La6ZnGe2 in Immm
functional: r2SCAN
product of resistivity and electron mean free path along the least favourable axis: 64.5 ×10⁻¹⁶ Ω m²

AcMg$_6$In$_2$ intermetallic in #123
functional: r2SCAN
product of resistivity and electron mean free path along the least favourable axis: 19.0 ×10⁻¹⁶ Ω m²

MnNiRhSn in I-4m2
functional: r2SCAN
product of resistivity and electron mean free path along the least favourable axis: 14.8 ×10⁻¹⁶ Ω m²
spin polarisation of the current: 48 %

Zr2AuGa3 in Cm
functional: r2SCAN
product of resistivity and electron mean free path along the least favourable axis: 25.3 ×10⁻¹⁶ Ω m²

Ru₂PrSi₂ in I4/mmm
functional: r2SCAN
product of resistivity and electron mean free path along the least favourable axis: 18.9 ×10⁻¹⁶ Ω m²

YPd$_2$Ga intermetallic in #62
functional: r2SCAN
product of resistivity and electron mean free path along the least favourable axis: 22.8 ×10⁻¹⁶ Ω m²

Sr$_2$MgCu$_2$ intermetallic in #71
functional: r2SCAN
product of resistivity and electron mean free path along the least favourable axis: 26.6 ×10⁻¹⁶ Ω m²
spin polarisation of the current: -5 %

lanthanum zinc germanide (La$_2$ZnGe$_3$) in #69
functional: r2SCAN
product of resistivity and electron mean free path along the least favourable axis: 42.7 ×10⁻¹⁶ Ω m²

Mn$_3$Ni$_3$Sn$_2$ intermetallic in #160
functional: r2SCAN
product of resistivity and electron mean free path along the least favourable axis: 29.2 ×10⁻¹⁶ Ω m²

ThCr2Si2-type Co$_2$Si$_2$Sr
functional: r2SCAN
product of resistivity and electron mean free path along the least favourable axis: 21.1 ×10⁻¹⁶ Ω m²

Mg$_2$Ag$_3$Zn$_2$ intermetallic in #12
functional: r2SCAN
product of resistivity and electron mean free path along the least favourable axis: 11.0 ×10⁻¹⁶ Ω m²

barium gold silicide (Ba$_2$Au$_6$Si$_3$) in #189
functional: r2SCAN
product of resistivity and electron mean free path along the least favourable axis: 23.4 ×10⁻¹⁶ Ω m²

Mo3Mn3B8 in Pmm2
functional: r2SCAN
product of resistivity and electron mean free path along the least favourable axis: 78.8 ×10⁻¹⁶ Ω m²

Ag$_3$Al$_4$ intermetallic in #107
functional: r2SCAN
product of resistivity and electron mean free path along the least favourable axis: 14.5 ×10⁻¹⁶ Ω m²

Zr$_2$Fe$_3$Ni$_4$ intermetallic in #12
functional: r2SCAN
product of resistivity and electron mean free path along the least favourable axis: 18.1 ×10⁻¹⁶ Ω m²
spin polarisation of the current: 41 %

W3NiP4 in Pm
functional: r2SCAN
product of resistivity and electron mean free path along the least favourable axis: 26.9 ×10⁻¹⁶ Ω m²

titanium iron ruthenium boride (Ti$_9$Fe$_2$Ru$_{18}$B$_8$) in #127
functional: r2SCAN
product of resistivity and electron mean free path along the least favourable axis: 112 ×10⁻¹⁶ Ω m²

Ca$_5$LaGa$_6$ intermetallic in #65
functional: r2SCAN
product of resistivity and electron mean free path along the least favourable axis: 20.0 ×10⁻¹⁶ Ω m²

MgPdAl intermetallic in #57
functional: r2SCAN
product of resistivity and electron mean free path along the least favourable axis: 29.4 ×10⁻¹⁶ Ω m²

Ge$_2$Hf$_5$Sb$_2$ in #64
functional: r2SCAN
product of resistivity and electron mean free path along the least favourable axis: 51.1 ×10⁻¹⁶ Ω m²

niobium telluride (Nb$_3$Te$_2$) in #11
functional: r2SCAN
product of resistivity and electron mean free path along the least favourable axis: 42.8 ×10⁻¹⁶ Ω m²

silver gallium tin telluride (Ag$_2$GaSnTe$_4$) in #42
functional: r²SCAN+rVV10
product of resistivity and electron mean free path along the least favourable axis: 325 ×10⁻¹⁶ Ω m²

TaCrIr$_2$ intermetallic in #139
functional: r2SCAN
product of resistivity and electron mean free path along the least favourable axis: 16.9 ×10⁻¹⁶ Ω m²

barium palladium tin antimonide (Ba$_2$Pd$_4$SnSb$_3$) in #115
functional: r2SCAN
product of resistivity and electron mean free path along the least favourable axis: 39.6 ×10⁻¹⁶ Ω m²